Calculated properties

[B3LYP-D4/C-PCM] the aqueous cleavage of the Si-Si bond of SiF3-SiH3 (a cluster model of silicon) by OH⁻ with N(CH3)4⁺, 3 further explicit waters, etchant at 1 mol/L, its parts already together, associative path (remark: this method missed its lab check): Gibbs energy rise at 25 °C (between the two points that set ωB97M-V's barrier) = 92.3 kJ/mol
[transition-state theory with Eckart tunneling on ωB97M-V//ωB97X-D3(BJ)] the gas-phase ligand exchange NbH3Cp2 + Al(CH3)3 → NbH3(CH3)Cp + Al(CH3)2Cp (remark: not checked against measurements; one step's saddle wasn't found in DFT): log10 of the rate constant in cm³ molecule⁻¹ s⁻¹ (100 °C, high-pressure limit) = -37.5, log10 of the rate constant in cm³ molecule⁻¹ s⁻¹ (200 °C, high-pressure limit) = -32.6, log10 of the rate constant in cm³ molecule⁻¹ s⁻¹ (300 °C, high-pressure limit) = -29.5, log10 of the rate constant in cm³ molecule⁻¹ s⁻¹ (400 °C, high-pressure limit) = -27.3
[HSE06-D3(BJ)//r²SCAN+rVV10] hydrogen-passivated Si(100)-2×1 surface with one H bonded to each dimer Si atom, reaction Si-H* + SiH2(NMe2)2 → Si-SiH2(NMe2)* + HNMe2 (ligand exchange on a hydrogen-ended surface), cell area 1.18 nm² (remark: not checked against measurements; the by-product is still bonded): reaction energy (from the separated reactants to the adsorbed products, before desorption) = 0.23 eV
[r²SCAN ΔSCF on r²SCAN+rVV10 geometries] pristine cobalt (0001) substrate, surface Co atom (bonded to 9 Co, and to C and O of the adsorbate; 0.1 Å above the adsorbate-free surface's top heavy atom) beside intact adsorbed acetone, areal coverage of 1.19 per square nanometer (remark: about the mean of a spin-split line): core-level Co 2p3/2 binding-energy shift (relative to the substrate's own line) = -0.01 eV, initial-state part of the Co 2p3/2 shift (relative to the substrate's own line) = -0.18 eV, final-state (screening) part of the Co 2p3/2 shift (relative to the substrate's own line) = 0.17 eV
[r²SCAN] wurtzite ZnO with Cd on 8.33% of the cation sites, (0001) film at 0% biaxial strain, one quasi-random Zn44Cd4O48 cell (remark: not checked against measurements): static permittivity perpendicular to c (at fixed strain) = 9.11, static permittivity along c (at fixed strain) = 9.99
[r²SCAN+rVV10] (Pb, F) co-doped rutile TiO2 with 1 Pb replacing Ti and 2 F replacing O in 16 formula units, most stable of the configurations tested, unstressed, C2 space group (remark: not checked against measurements; the rutile cell can't hold a distortion that may lower it): mean bond length of Ti = 1.945 Å, shortest bond of Ti = 1.818 Å, effective coordination number of Ti = 5.6, largest displacement of Ti from its ideal site = 0.19 Å, mean bond length of Pb = 2.326 Å, shortest bond of Pb = 2.301 Å
[LAK on r²SCAN geometries] α-Ga2O3:Sn (R-3c) with Sn_Ga on 6.25% of Ga sites, 2.6×10²¹ cm⁻³, without spin-orbit coupling, periodic arrangement of neutral dopant atoms, undoped bulk r2SCAN cell dimensions (remark: not checked against measurements): Fermi level above the conduction band edge (undoped host with as many electrons in rigid bands) = 1.784 eV, density of states at the Fermi level (undoped host with as many electrons in rigid bands) = 3e+21 per eV per cm³
[r²SCAN] zincblende AlAs [F-43m], C_As-H_i pair, charge -2, atom: C with 4 Al at 1.97 to 2.02 Å, part of the defect: Bader charge of C (ground state) = -2.76 e
[HSE06 on r²SCAN geometries] amorphous Ga-Zn oxide (Ga:Zn = 1:5), Zn atom (bonded to 4 O and 1 H; to 4 O without the defect; 1.80 Å from the defect) at interstitial H (charge -1; as H on metal; nearest metals Zn at 1.6 Å, Zn at 1.8 Å, Zn at 3.0 Å, Zn at 3.0 Å and Zn at 3.2 Å) (remark: such values missed their lab check; a learned potential made the glass; usually not the lowest form at this charge): quadrupole coupling C_Q of ⁶⁷Zn = 13.2 MHz
[r²SCAN+rVV10] a 3-atom Sb cluster on monolayer 1T-SnS2, lowest heaped or upright form: shortest Sb-Sb distance within the cluster = 2.69 Å, shortest distance to a surface S atom = 2.47 Å, net Bader charge on the cluster = 0.69 e, net Hirshfeld spin moment on the cluster = 0.0 μB, adhesion energy against the free cluster frozen in this shape (positive if bound) = 1.30 eV
[GGA-PBEsol] hydroxylated m-HfO2(001) surface at a bridging OH coverage of 7.6 nm⁻², band of the antisymmetric Hf-O stretch of O bonded to three Hf (mixed with the symmetric Hf-O stretch of OH bonded to two Hf; the 3rd highest in wavenumber of 3 such; one mode per cell) at the reacting site after the step O-H* + HfCl4 → O-HfCl3* + HCl, 1.1 nm² surface cell (remark: the product may have lower forms): mean length of the stretching bonds = 2.090 Å
[HISS] molecular N2 trapped interstitially in an amorphous In/Ga/Zn oxide, In:Ga:Zn = 2:1:2, void-adjacent site where it sits as molecular N2 in charge state 0, neither N bonded to a metal, E_F at the CBM, relative to N2 gas (remark: a learned potential made the glass; not checked against measurements; without dispersion; one site in one model; includes a lasting rearrangement of the glass): formation energy (charge 0) = 1.74 eV
[LC-ωPBE-D3(BJ)/SMD//B3LYP-D4 with no outer waters] the aqueous equilibrium [Co(C2H3O2)2(H2O)4] + C2H3O2⁻ ⇌ [Co(C2H3O2)3(H2O)3]⁻ + H2O, ligand, in any protonation state: acetate (remark: the same calculation in ωB97M-V/SMD missed its lab check; the method's mean absolute error on like measurements is 10.4 log units): log10 of the binding constant at 25 °C = 4.2
[r²SCAN+rVV10] bare Mo(110), loss peak (mostly the antisymmetric C-H stretch of CH3 bonded to Si) in the infrared difference spectrum (after less before, reacting groups only, field normal to the surface, 20 cm-1 line width) of the step F* + SiMe3* → SiMe3F (earlier: SiMe3F dissociates at its bond to F), 1.1 nm² cell (remark: not checked against measurements; the product may have lower forms): infrared intensity lost (per cell, as that of one line of the same height) = 3.7 km/mol
[GGA-PBEsol] β-Si3N4(0001) with 6.0 NH2 and 6.0 NH per nm², band of the N-H stretch of NH bonded to two Si (one mode per cell) at the reacting site after the step N-H* + HfBr4 → N-HfBr3* + HBr, 1.5 nm² cell (remark: such values missed their lab check in r2SCAN+rVV10; the product may have lower forms): harmonic wavenumber = 3416 cm-1
[r²SCAN on HSE06 geometries] alpha-Al2O3, Cl_O-Zr_Al pair, charge +1, spin 1/2, about C1 symmetry, nucleus: O with 3 Al at 1.85 to 2.04 Å and 1 Zr at 2.20 Å, 2.2 Å from the atom with the most spin (remark: in a test radical the isotropic part was over 25% off the all-electron value): isotropic ¹⁷O hyperfine coupling a = -6.57 MHz, axial ¹⁷O hyperfine coupling b (A∥ = a + 2b) = -3.51 MHz
[r²SCAN] excess oxygen atom in a-Ru50Ti50, in one cell, at the most stable site, with nearby atoms Ti 1.99, Ti 2.04, Ti 2.06, Ti 2.07, Ru 2.15 Å away, without zero-point energy (remark: not checked against measurements; a learned potential made the glass): solution energy at the most stable site (per atom, from triplet O2 gas) = -4.50 eV
[binary-encounter-Bethe (BEB) theory on Hartree-Fock orbitals with an ωB97M-V threshold] gaseous Hf(NMe2)3(O2CH), name: tris(dimethylamido)(formato)hafnium (remark: not checked against measurements): peak total electron-impact ionization cross section = 31.3 Å², electron energy at the peak of the ionization cross section = 80 eV
[HISS] ordered Hf0.5Zr0.5O2 [Pc], O_i center, N↑ − N↓ equivalent to 0 μB at q = +2 and 1 μB at q = +1, higher-lying local minimum at q = +1 (remark: one charge is never the lowest (negative U); this method missed its lab check): transition level above valence band (+2/+1) = 2.12 eV, transition level below conduction band (+2/+1) = 4.38 eV
[harmonic transition-state theory on r²SCAN+rVV10//rev-vdW-DF2] reaction Al(CH3)* → Al* + CH3* on Al-terminated Al3Ti(110) precovered with 10.7 C per nm², supercell area of 1.4 nm² (remark: the same calculation in rev-vdW-DF2 missed its lab check on clean surfaces' barriers; the surface itself rearranges; the layer has a lower arrangement that the search missed; the saddle has no imaginary mode on a rigid slab; may include a further rebuilding of the surface): log10 of the forward rate constant in s⁻¹ (200 °C) = 5.5, log10 of the forward rate constant in s⁻¹ (300 °C) = 6.6, log10 of the forward rate constant in s⁻¹ (400 °C) = 7.4
[rev-vdW-DF2] adsorbed CH3NH on the Mo–Si-terminated t-MoSi2(110) surface (t = tetragonal): shortest bond from adsorbate N to surface Si = 1.86 Å, shortest bond from adsorbate N to surface Mo = 2.32 Å, C-H bond length within the adsorbate = 1.10 Å, C-N bond length within the adsorbate = 1.48 Å, N-H bond length within the adsorbate = 1.03 Å
[optB86b-vdW on r²SCAN geometries] W [Pm-3n], Be migration by the interstitial mechanism (remark: not checked against measurements): solution energy at the highest saddle (against bulk Be) = 3.82 eV
[r²SCAN molecular dynamics] reconstructed amorphous SiO2 with F, one impact of a neutral 50 eV Ar atom, incidence: normal, impact parameters: 0.56 Å (F, 1.4 Å deep) and 0.92 Å (Si, 2.3 Å deep), slab temperature: 0 K, depth origin: topmost host atom, positive downward (remark: one trajectory, not a mean; a learned potential made the glass): kinetic energy of the slab (at 29.5 fs) = 26.01 eV, kinetic energy of the slab (at 41.8 fs) = 29.73 eV, kinetic energy of the slab (at 70.1 fs) = 15.92 eV, kinetic energy of the slab (at 119.4 fs) = 14.44 eV, kinetic energy of the slab (at 189.5 fs) = 11.36 eV, kinetic energy of the slab (at 251.9 fs) = 11.40 eV
[CCSD(T)//ωB97X-D3(BJ)] gas-phase ion-pair formation e⁻ + Te(tBu)Cl → TeCl⁻ + tBu⁺ + e⁻ (remark: not checked against measurements): thermochemical threshold energy at 0 K = 6.62 eV
[HISS] Se replacing a dangling-bond N atom whose back-bonds go to two Ga and one Al, near an interface of Si3N4 on polar Al0.25Ga0.75N, 1.1 Å from the Si3N4/N-face Al0.25Ga0.75N(000-1) interface (interface 2), on the Al0.25Ga0.75N side (remark: one site in one model; not checked against measurements): passivation reaction energy (negative if exothermic) exchanging atoms with trigonal Se and N2 molecules (Fermi level at mid-gap of Al0.25Ga0.75N) = -1.04 eV
[LAK on r²SCAN geometries] a-In-Ga-O (cation ratio In:Ga = 2:1), In atom (neighbours O at 2.06, 2.10, 2.16 and 2.16 Å; nearest metal In at 3.18 Å; 2.01 Å from the defect) at an O vacancy (charge +1; the missing O was bonded to 2 In and 1 Ga; nearest metals In at 2.0 Å, Ga at 2.0 Å, In at 2.0 Å, In at 3.5 Å and In at 3.9 Å) (remark: not checked against measurements; a learned potential made the glass; the structure isn't a minimum in HSE06; it may ionize in a larger cell; the isotropic part lacks core polarization; this form is never the stable one in HSE06): isotropic ¹¹⁵In hyperfine coupling = 1573 MHz, principal ¹¹⁵In hyperfine value (smallest in size) = 1528 MHz, principal ¹¹⁵In hyperfine value (middle in size) = 1533 MHz, principal ¹¹⁵In hyperfine value (largest in size) = 1659 MHz
[r²SCAN] C [Fd-3m], Gd on C's site, neutral, 1 unpaired electron (remark: its structure depends on the supercell's size): displacement of Gd from the lattice site = 0.26 Å
[LAK with a full core hole on r²SCAN geometries] amorphous In-Zn oxide (In:Zn = 2:1), O atom (of a hydroxyl; neighbours Zn at 2.05 Å (which has 5 O), In at 2.20 Å (6 O); H at 0.969 Å; 0.97 Å from the defect) at interstitial H (charge +1; as a hydroxyl; nearest metals Zn at 2.4 Å, In at 2.6 Å, In at 2.8 Å, In at 2.8 Å and In at 3.4 Å), 1 eV broadening, energy scale calibrated to ZnO's measured peak (remark: such values missed their lab check; a learned potential made the glass; includes a lasting rearrangement of the glass): onset of the O K-edge absorption (where the cross-section reaches 0.25 Mb) = 532.46 eV, centroid of the O K-edge absorption (over 528 to 548 eV) = 538.93 eV, peak energy of the O K-edge absorption (1st of 2 peaks) = 535.3 eV, peak energy of the O K-edge absorption (2nd of 2 peaks) = 538.6 eV
[r²SCAN+rVV10] one O guest atom on free-standing monolayer h-BN with a double vacancy (two neighbouring atoms removed), at the landing position: distance from the sheet's mid-plane = 0.03 Å, Bader charge of O = -1.59 e, magnetic moment in the PAW sphere of O = 0.00 μB, shortest distance from the guest O to the sheet's B = 1.38 Å, largest displacement of an atom of the sheet = 0.45 Å, net spin moment = 0.00 μB
[DD-PBE0] substitutional F on the O site in amorphous In-Ga-O (In:Ga = 1:2), on a threefold-coordinated O site with Ga neighbors at 1.86, 1.87 and 2.06 Å in the pristine host (remark: a learned potential made the glass; not checked against measurements; one site in one model): Fermi level, counted upwards from the conduction band minimum, at which the ion takes two electrons and parts into a neutral O vacancy and a distant ion (charge +1) = 0.34 eV
[r²SCAN] amorphous oxide with a metal composition of In:Ga:Zn = 2:1:3, In atom (bonded to 5 O; to 6 O without the defect; 2.60 Å from the defect) at an O vacancy holding one H (charge -1; as H on metal; the missing O was bonded to 3 In; nearest metals In at 2.1 Å, In at 2.6 Å, In at 2.6 Å, Ga at 2.6 Å and Ga at 3.1 Å) (remark: not checked against measurements; a learned potential made the glass; the structure isn't a minimum in HSE06; it may ionize in a larger cell; metals trap two of the electrons, and in HSE06 such forms are almost never as stable as charge +1; without the cell's charged background, about 0.2 eV higher per unit of positive charge; with the core hole its sign may differ): initial-state In 1s binding-energy shift (relative to its element's mean in the defect-free film) = -0.01 eV, initial-state In 1s binding-energy shift (relative to the same atom without the defect) = 0.14 eV
[r²SCAN] tetragonal Ta [P4_2/mnm], vacancy-trapped hydrogen, energetically most favorable Ta site (remark: not checked against measurements): log10 of the vacancies per host atom needed to trap half of the H (100 °C) = -4.5, log10 of the vacancies per host atom needed to trap half of the H (400 °C) = -2.7, log10 of the vacancies per host atom needed to trap half of the H (800 °C) = -1.9